[r2SCAN+DMFT at 600 K] Mn3O4 in I41/amd, double counting: following, kelvin: 600: magnetic-ion share of the DMFT DOS at the gap edge where that share is smaller (0 if gapless or if a wide band sets the gap) = 72 %
[HSE06] SrZrO3 in Pnma: calculated smallest direct band-gap energy Eg,dir = 5.34 eV
[r2SCANh] monoclinic Rb16Li8InAl7H48 in C2/m: E_form = -0.35 eV atom⁻¹
[optB86b-vdW] monoclinic InSbS4 in P2/m: calculated energy gap = 0.21 eV
[r2SCAN+rVV10] trigonal TiTaN in P3m1, (01-12) slab: E_surf = 3.14 J m-2
[r²SCAN] hexagonal Zr3TaN4 in P-6m2: volume per atom = 11.7 Å^3/atom
[r²SCAN] triclinic ZrBe8Sn7As12P4 in P1, (032) slab (remark: may be polar): E_surf = 0.90 J m-2
[r²SCAN] tetragonal zirconium orthogermanate in P-421m: E_form = -2.65 eV atom⁻¹